Calculated properties

compound; symmetry; functional; result
SrFePu2N4; Cmcm; HSE06; calculated minimum direct band gap 0.44 eV
Ca2MoO5; C2; HSE06; "calculated minimum direct band gap 4.49 eV; calculated band-gap energy (incl. SOC) 4.37 eV"
K2Zr(NH2)6; R-3c; r2SCAN; calculated minimum direct band gap 3.75 eV
Cs4Pb3F10; I4/mmm; HSE06; "calculated minimum direct band gap 4.07 eV; calculated band-gap energy (incl. SOC) 3.08 eV; calculated direct gap Eg,dir with spin-orbit coupling included 3.08 eV"
KTP-type potassium germanyl phosphate; -; HSE06; "calculated minimum direct band gap 5.64 eV; calculated band-gap energy (incl. SOC) 5.64 eV"
Cs3CaF7; Cm; HSE06; calculated minimum direct band gap 2.90 eV
C6H4N2S2; P21/c; HSE06; "calculated minimum direct band gap 3.40 eV; calculated band-gap energy (incl. SOC) 3.39 eV"
CsCeZnS3; Cmcm; HSE06; calculated minimum direct band gap 3.28 eV
C6H12N2O7Te; P-1; HSE06; "calculated minimum direct band gap 4.24 eV; calculated band-gap energy (incl. SOC) 4.24 eV; calculated direct gap Eg,dir with spin-orbit coupling included 4.24 eV"
TlCe2CuS4; Cmcm; HSE06; calculated minimum direct band gap 2.11 eV
Na4Ba2SrAs4; Immm; r²SCAN+rVV10; calculated minimum direct band gap 0.52 eV
pyrochlore bismuth platinate; -; HSE06; "calculated minimum direct band gap 2.25 eV; calculated band-gap energy (incl. SOC) 1.83 eV; calculated direct gap Eg,dir with spin-orbit coupling included 1.92 eV"